DD-r²SCAN gives C on the O site in ordered Hf<sub>0.5</sub>Zr<sub>0.5</sub>O<sub>2</sub> in Pc, No. 7 (2Hf+2Zr-coordinated O site (mean 2.19 Å), net spin polarization 1 μB in the -1 charge state and 0 μB in the -2 charge state) (remark: one charge is never the lowest (negative U); the host also self-traps holes; from an extrapolated curve; such barriers missed their lab check, and real ones can be far lower) a classical capture barrier from the configuration-coordinate curves (hole capture at charge -2) of 1.45 eV.